DFT results

compound & case & theory & remark & result \\
\hline
(101) surface of α-cristobalite SiO2 with a single-silanol density of 4.9 nm⁻² & C atom (in C6H18N3Zr; bonded to 3 H and N; one of 6 alike) of the adsorbed product of the step O-H* + Zr(NMe2)4 → O-Zr(NMe2)3* + HNMe2, θ = 0.61 nm⁻² & r²SCAN+rVV10 & the product may have lower forms & min. C-H bond distance 1.09 Å; max. C-H bond distance 1.10 Å; d_C-N 1.46 Å; height above the topmost non-hydrogen atom of the adsorbate-free surface 1.3 Å \\
amorphous In-Ga-Zn oxide (In:Ga:Zn = 2:2:1) & O atom (of a hydroxyl; neighbours Ga at 1.89 Å (which has 4 O), Zn at 2.15 Å (5 O); H at 0.967 Å; 0.97 Å from the defect) at interstitial H (charge +1; as a hydroxyl; nearest metals Ga at 2.3 Å, Zn at 2.6 Å, Ga at 2.9 Å, In at 3.1 Å and Ga at 3.2 Å) & HSE06 on r²SCAN geometries & such values missed their lab check; a learned potential made the glass; includes a lasting rearrangement of the glass & C_Q(¹⁷O) 7.39 MHz; quadrupolar asymmetry 0.78 \\